DFT results

Formula	Symmetry	System	Method	Lattice constant a [Å]	Lattice constant b [Å]	Lattice constant c [Å]	Density [g/cm³]	Mean distance to the nearest neighbour [Å]	Shortest distance from S to its first shell of neighbours [Å]
FeRh₂S₄	P1̄	[001] axis strained uniaxially by +1%	GGA-PBEsol	3.419	5.980	6.058	6.287	2.292	2.286